Computed values

r2SCAN+rVV10 run on romarchite (stannous oxide), F_{i} center finished: d_min(F–Sn), q = +1 = 1.96 Å, d_min(F–O), q = -1 = 2.45 Å